Simulation summary

| Compound | Space group | Theory | Bulk modulus [GPa] |
|---|---|---|---|
| Nb3B2 | P4/mbm | r2SCAN | 245 |
| SnRa3Si3Se | Cc | r2SCAN+rVV10 | 33 |
| Al3InO6 | R3 | r2SCAN | 225 |
| ThLa2O5 | R-3m | r2SCAN | 140 |
| TaTi2N3 | Immm | r2SCAN | 311 |
| LaTlSe2 | R-3m | r2SCAN | 38 |
| Pd5TaHf3 | P4/nmm | r2SCAN | 167 |
| VNb2Ba3O9 | P63mc | r2SCAN | 137 |
| MgSc3N | Pm-3m | r2SCAN | 96 |
| Nb5ZrC6 | C2/m | r2SCAN | 298 |
| Sr3P2O | P4/mbm | r2SCAN | 64 |
| CuLaI4 | P4/nbm | r2SCAN+D4 | 18 |
| Cu5La3 | R-3m | r2SCAN | 53 |
| Bi4SnRh4Sb3 | P1 | r2SCAN+rVV10 | 104 |
| KPdSe | P21/c | r2SCAN | 26 |
| IrNb3B4 | Pmmm | LDA | 308 |
| RbZr10O4N8 | P21/m | r2SCAN | 132 |
| Sn10Sr7As12 | P-1 | r2SCAN+rVV10 | 47 |
| Si5O4N4 | Pmc21 | r2SCAN | 155 |
| monoclinic titanium monoxide | - | r2SCAN | 207 |
| SnGeSe2 | Pmc21 | r2SCAN+rVV10 | 30 |
| InCsF3 | Fm-3m | PBEsol | 37 |
| Pt6La4CaNaAs6 | C2 | r2SCAN | 104 |
| La2OCl4 | P21/m | r2SCAN | 37 |